Zr4CoPd (P4/mmm, No. 123) by r2SCAN+rVV10 → volume 19 Å^3/atom
HfPdAl2 (P4/mmm) by SevenNet-0 (machine-learned potential) → volume 17 Å^3/atom